Computed values

With HSE06 hybrid DFT, we obtain for interstitial N in monoclinic ZrO2 [P21/c] (charge +2, spin 1/2, about C1 symmetry, nucleus: Zr with 7 O at 2.02 to 2.26 Å and 1 N at 2.61 Å, 2.61 Å from the atom with the most spin) a C_Q(⁹¹Zr) of 40.2 MHz, an EFG asymmetry (V_xx − V_yy)/V_zz of 0.83, an integrated spin magnetization in the atom's Voronoi volume of 0.001 electrons, a s-orbital spin population in the atom's PAW sphere of 0.001 electrons and a d-projected spin magnetization within the atom's PAW sphere of -0.001 electrons.